Computed values

## bare Ru(0001), surface Ru atom (bonded to 2 H and 9 Ru; level with the adsorbate-free surface's top heavy atom; one of 2 alike) beside reacted trisilylamine (split into H6NSi3 (on Ru) and 3 × H (on Ru)), coverage 0.99 per nm²
r2SCAN+rVV10 results
remark: other products may be lower
shortest bond length Ru-H: 1.94 Å
longest bond length Ru-H: 1.99 Å
shortest bond length Ru-Ru: 2.58 Å
longest bond length Ru-Ru: 2.73 Å